crystal & symmetry & theory & bulk modulus [GPa] \\
\hline
Ba3CdTa2O9 (barium cadmium tantalate) & P-3m1 & r2SCAN meta-GGA & 146 \\
MgCs3F5 & I4/mcm & r2SCAN meta-GGA & 25 \\
AlCa2O3Br & P4/nmm & r2SCAN meta-GGA & 46 \\
CdCs2S2 & Ibam & r2SCAN+rVV10 & 25 \\
Ag32MoSc31 & Im-3m & r2SCAN meta-GGA & 89 \\
Hf3Ge & Pm-3m & r2SCAN meta-GGA & 122 \\
CuKSe4 & P2_12_12_1 & r2SCAN+rVV10 & 23 \\
Tl3AgBa & I4mm & r2SCAN meta-GGA & 38 \\